Calculated properties

We ran r2SCAN on MgPd6Si4 (P-6m2, No. 187) and found that its 4d orbital population per Pd atom (occupied states) is 9.3, its occupied Pd 4d band center relative to the Fermi level is -4.26 eV, its 3p orbital population per Si atom (occupied states) is 2.9 and its occupied Si 3p band center relative to the Fermi level is -4.38 eV.
When Ca8InAl2 (Immm, No. 71) is calculated with r2SCAN, the 5s orbital population per In atom (occupied states) is 1.6, the occupied In 5s band center relative to the Fermi level is -5.29 eV, the 5p orbital population per In atom (occupied states) is 4.0, the occupied In 5p band center relative to the Fermi level is -1.23 eV, the 3p orbital population per Al atom (occupied states) is 3.9 and the occupied Al 3p band center relative to the Fermi level is -1.19 eV.
We ran r2SCAN on BaMgAg4In2 (R-3m, No. 166) and found that its 5p orbital population per In atom (occupied states) is 2.9 and its occupied In 5p band center relative to the Fermi level is -2.30 eV.
We ran r2SCAN on Bi2O(SO4)2 (P-1) and found that its 2p orbital population per O atom (occupied states) is 4.9 and its occupied O 2p band centre relative to the VBM is -2.87 eV.
When Cs2NiVS4 (C2/c, No. 15) is calculated with r²SCAN+rVV10, the 3p orbital population per S atom (occupied states) is 4.8 and the occupied S 3p band centre relative to the VBM is -3.06 eV.
We ran r2SCAN on NbV2Rh (P42/mmc, No. 131) and found that its 4d orbital population per Nb atom (occupied states) is 4.3, its occupied Nb 4d band center relative to the Fermi level is -2.56 eV, its 3d orbital population per V atom (occupied states) is 3.9, its occupied V 3d band center relative to the Fermi level is -1.70 eV, its 4d orbital population per Rh atom (occupied states) is 8.1 and its occupied Rh 4d band center relative to the Fermi level is -3.57 eV.
We ran r²SCAN+rVV10 on C12H10Br2HgN2 (P-1, No. 2) and found that its 2p orbital population per C atom (occupied states) is 2.8, its occupied C 2p band centre relative to the VBM is -4.80 eV, its 4p orbital population per Br atom (occupied states) is 5.6 and its occupied Br 4p band centre relative to the VBM is -0.97 eV.
We ran r2SCAN on La5Au3Al17 (I4mm, No. 107) and found that its 5d orbital population per La atom (occupied states) is 2.3, its occupied La 5d band center relative to the Fermi level is -2.43 eV, its 4f orbital population per La atom (occupied states) is 0.2, its occupied La 4f band center relative to the Fermi level is -1.62 eV, its 5d orbital population per Au atom (occupied states) is 9.5 and its occupied Au 5d band center relative to the Fermi level is -5.87 eV.
When BaAgNbS4 (P21/m, No. 11) is calculated with r²SCAN+rVV10, the 4d orbital population per Ag atom (occupied states) is 9.8, the occupied Ag 4d band centre relative to the VBM is -3.12 eV, the 5p orbital population per Ba atom (occupied states) is 6.0, the occupied Ba 5p band centre relative to the VBM is -12.60 eV, the 4d orbital population per Nb atom (occupied states) is 3.9 and the 3p orbital population per S atom (occupied states) is 4.8.
We ran r2SCAN on Ti10GeBi6 (P-31m, No. 162) and found that its 3d orbital population per Ti atom (occupied states) is 3.1, its occupied Ti 3d band center relative to the Fermi level is -1.62 eV, its 4s orbital population per Ge atom (occupied states) is 1.4, its occupied Ge 4s band center relative to the Fermi level is -9.17 eV, its 4p orbital population per Ge atom (occupied states) is 3.2 and its occupied Ge 4p band center relative to the Fermi level is -3.02 eV.
When VRh4Pt2 (C2/m, No. 12) is calculated with r2SCAN, the 3d orbital population per V atom (occupied states) is 3.7, the occupied V 3d band center relative to the Fermi level is -2.39 eV, the 4d orbital population per Rh atom (occupied states) is 8.2, the occupied Rh 4d band center relative to the Fermi level is -2.95 eV, the 5d orbital population per Pt atom (occupied states) is 8.8 and the occupied Pt 5d band center relative to the Fermi level is -4.15 eV.
We ran r2SCAN on Au12In5Si2 (C2/m, No. 12) and found that its 3p orbital population per Si atom (occupied states) is 3.0 and its occupied Si 3p band center relative to the Fermi level is -4.73 eV.
We ran r2SCAN on Pt2CuIn4 (R-3m, No. 166) and found that its 5p orbital population per In atom (occupied states) is 1.9 and its occupied In 5p band center relative to the Fermi level is -3.50 eV.
When K2SiP2 (Ibam, No. 72) is calculated with r²SCAN+rVV10, the 3p orbital population per K atom (occupied states) is 6.0, the occupied K 3p band centre relative to the VBM is -14.61 eV, the 3p orbital population per Si atom (occupied states) is 2.5, the 3p orbital population per P atom (occupied states) is 4.2 and the occupied P 3p band centre relative to the VBM is -2.26 eV.
We ran r2SCAN on SrPtSn2Si (I4mm) and found that its 5d orbital population per Pt atom (occupied states) is 9.1, its occupied Pt 5d band center relative to the Fermi level is -3.98 eV, its 5s orbital population per Sn atom (occupied states) is 1.5, its occupied Sn 5s band center relative to the Fermi level is -7.35 eV, its 5p orbital population per Sn atom (occupied states) is 2.8 and its occupied Sn 5p band center relative to the Fermi level is -3.55 eV.
When Cs2SrCd2Te4 (C2/m, No. 12) is calculated with r²SCAN+rVV10, the 5p orbital population per Te atom (occupied states) is 5.2 and the occupied Te 5p band centre relative to the VBM is -1.45 eV.